Computed values

amorphous In-Ga-Zn oxide (In:Ga:Zn = 3:1:1), In atom (bonded to 6 O; 3.36 Å from the defect) at an O vacancy holding two H (charge +2; as one H on metal and a hydroxyl; the missing O was bonded to 1 In and 2 Ga; nearest metals Ga at 1.9 Å, Ga at 2.2 Å, In at 2.8 Å, In at 3.4 Å and In at 3.5 Å) by r²SCAN (remark: such values missed their lab check, which had only other elements; a learned potential made the glass) -> indium-115 quadrupolar coupling C_Q 156 MHz, electric-field-gradient (EFG) asymmetry η 0.74
amorphous In-Zn mixed oxide with a molar In-to-Zn ratio of 1:3, In atom (bonded to 5 O; 2.78 Å from the defect) at interstitial H (charge -1; as a hydroxyl; nearest metals Zn at 2.3 Å, Zn at 2.4 Å, Zn at 2.5 Å, Zn at 2.5 Å and Zn at 2.5 Å) by HSE06 on r2SCAN geometries (remark: such values missed their lab check, which had only other elements; a learned potential made the glass; it may ionize in a larger cell; metals trap two of the electrons, and in HSE06 such forms are almost never as stable as charge +1) -> indium-115 quadrupolar coupling C_Q 373 MHz
amorphous In-Zn oxide (In:Zn = 2:1), In atom (bonded to 6 O at 2.03 to 2.59 Å), defect-free, quenched sample 4 by r2SCAN with semicore states (remark: such values missed their lab check, which had only other elements; a learned potential made the glass) -> indium-115 quadrupolar coupling C_Q -360 MHz
amorphous In-Zn oxide (In:Zn = 5:1), In atom (bonded to 6 O at 2.16 to 2.32 Å), defect-free, quenched sample 7 by r2SCAN with semicore states (remark: such values missed their lab check, which had only other elements; a learned potential made the glass) -> indium-115 quadrupolar coupling C_Q -150 MHz
amorphous 3:2:1 indium-gallium-zinc oxide, In atom (bonded to 6 O at 2.07 to 2.46 Å), quenched structure 3, no defects by LAK on r2SCAN geometries (remark: such values missed their lab check, which had only other elements; a learned potential made the glass) -> indium-115 quadrupolar coupling C_Q 290 MHz
low-density a-InGaZnO₄ model with ρ = 5.24 g·cm⁻³, In atom (bonded to 5 O; 3.42 Å from the defect) at interstitial H (charge +1; as a hydroxyl; nearest metals Zn at 2.5 Å, Zn at 2.6 Å, Ga at 3.3 Å, Zn at 3.4 Å and In at 3.4 Å) by r²SCAN (remark: such values missed their lab check, which had only other elements; a learned potential made the glass; includes a lasting rearrangement of the glass) -> indium-115 quadrupolar coupling C_Q 212 MHz, electric-field-gradient (EFG) asymmetry η 0.83
amorphous In-Ga mixed oxide with a molar In-to-Ga ratio of 3:1, In atom (bonded to 5 O at 2.09 to 2.23 Å), quenched structure 5, no defects by r2SCAN with semicore states (remark: such values missed their lab check, which had only other elements; a learned potential made the glass) -> indium-115 quadrupolar coupling C_Q 136 MHz
amorphous In-Ga mixed oxide with a molar In-to-Ga ratio of 2:1, In atom (bonded to 6 O at 2.06 to 2.34 Å), quenched structure 7, no defects by LAK on r2SCAN geometries (remark: such values missed their lab check, which had only other elements; a learned potential made the glass) -> indium-115 quadrupolar coupling C_Q -315 MHz
amorphous 2:1:3 indium-gallium-zinc oxide, In atom (bonded to 5 O; 2.47 Å from the defect) at an O vacancy with two H 3.6 and 3.9 Å away (charge +2; as one H on metal and a hydroxyl; the missing O was bonded to 1 In and 3 Zn; the metals nearest to the vacant site are Zn at 1.7 Å, Zn at 2.2 Å, Zn at 2.2 Å, In at 2.5 Å and Zn at 3.0 Å) by HSE06 on r2SCAN geometries (remark: such values missed their lab check, which had only other elements; a learned potential made the glass) -> indium-115 quadrupolar coupling C_Q 405 MHz
amorphous In2O3, In atom (bonded to 5 O; 3.65 Å from the defect) at an O vacancy with one H 2.1 Å away (charge -1; as H on metal; the missing O was bonded to 3 In; the metals nearest to the vacant site are In at 1.6 Å, In at 1.8 Å, In at 2.1 Å, In at 3.6 Å and In at 3.8 Å) by HSE06 on r2SCAN geometries (remark: such values missed their lab check, which had only other elements; a learned potential made the glass; it may ionize in a larger cell; metals trap two of the electrons, and in HSE06 such forms are almost never as stable as charge +1) -> indium-115 quadrupolar coupling C_Q 238 MHz
amorphous 3:1:2 indium-gallium-zinc oxide, In atom (bonded to 5 O; 3.19 Å from the defect) at interstitial H (charge -1; as H on metal; nearest metals In at 1.9 Å, In at 2.0 Å, Zn at 2.3 Å, Zn at 2.8 Å and In at 3.2 Å) by r²SCAN (remark: such values missed their lab check, which had only other elements; a learned potential made the glass; usually not the lowest form at this charge) -> indium-115 quadrupolar coupling C_Q -140 MHz, electric-field-gradient (EFG) asymmetry η 0.54
amorphous 2:1:2 indium-gallium-zinc oxide, In atom (bonded to 6 O; 2.74 Å from the defect) at interstitial H (charge +1; as a hydroxyl; nearest metals Ga at 2.5 Å, Ga at 2.5 Å, Zn at 2.6 Å, In at 2.7 Å and In at 2.7 Å) by r²SCAN (remark: such values missed their lab check, which had only other elements; a learned potential made the glass; includes a lasting rearrangement of the glass) -> indium-115 quadrupolar coupling C_Q -201 MHz, electric-field-gradient (EFG) asymmetry η 0.36
amorphous 4:1:1 indium-gallium-zinc oxide, In atom (bonded to 5 O at 2.04 to 2.22 Å), quenched structure 5, no defects by r2SCAN with semicore states (remark: such values missed their lab check, which had only other elements; a learned potential made the glass) -> indium-115 quadrupolar coupling C_Q 264 MHz
amorphous In-Ga oxide (In:Ga = 1:1), In atom (bonded to 5 O at 2.07 to 2.18 Å), defect-free, quenched sample 7 by LAK on r2SCAN geometries (remark: such values missed their lab check, which had only other elements; a learned potential made the glass) -> indium-115 quadrupolar coupling C_Q 214 MHz
amorphous In-Zn mixed oxide with a molar In-to-Zn ratio of 1:1, In atom (bonded to 5 O; to 6 O without the defect; 3.78 Å from the defect) at an O vacancy holding one H (charge -1; as H on metal; the missing O was bonded to 1 In and 2 Zn; nearest metals Zn at 1.8 Å, In at 2.4 Å, Zn at 2.4 Å, In at 3.4 Å and Zn at 3.7 Å) by LAK on r2SCAN geometries (remark: such values missed their lab check, which had only other elements; a learned potential made the glass; it may ionize in a larger cell; metals trap two of the electrons, and in HSE06 such forms are almost never as stable as charge +1) -> indium-115 quadrupolar coupling C_Q 187 MHz
amorphous 5:1:6 indium-gallium-zinc oxide, In atom (bonded to 5 O; 3.63 Å from the defect) at an O vacancy holding two H (charge 0; as two H on metals; the missing O was bonded to 1 In and 2 Zn; nearest metals Zn at 1.9 Å, In at 2.1 Å, Zn at 2.1 Å, Zn at 2.8 Å and Zn at 3.0 Å) by r²SCAN (remark: such values missed their lab check, which had only other elements; a learned potential made the glass; includes a lasting rearrangement of the glass) -> indium-115 quadrupolar coupling C_Q 282 MHz, electric-field-gradient (EFG) asymmetry η 0.25